Computed values

ZnYAsO (P4/nmm), (102) surface plane; band alignment (HSE06, as a correction to r2SCAN+rVV10); lowest carrier injection barrier from CdTe calculated with the HSE06 hybrid functional: -1.37 eV; hybrid-functional (HSE06) hole barrier ΔE_v from CdTe for the most stable surface: -1.37 eV; HSE06 conduction band offset relative to CdTe for the most stable surface: 1.61 eV
VAlO3 (R-3), (01-12) surface plane; band alignment (HSE06, as a correction to r2SCAN+rVV10); lowest carrier injection barrier from CdTe calculated with the HSE06 hybrid functional: -0.24 eV; hybrid-functional (HSE06) hole barrier ΔE_v from CdTe for the most stable surface: -0.24 eV; HSE06 conduction band offset relative to CdTe for the most stable surface: 1.05 eV
Bi2O2Se (I4/mmm), (001) surface plane; band alignment (HSE06, as a correction to r2SCAN+rVV10) (remark: about 0.6 eV less on a face of like energy); lowest carrier injection barrier from CdTe calculated with the HSE06 hybrid functional: -0.56 eV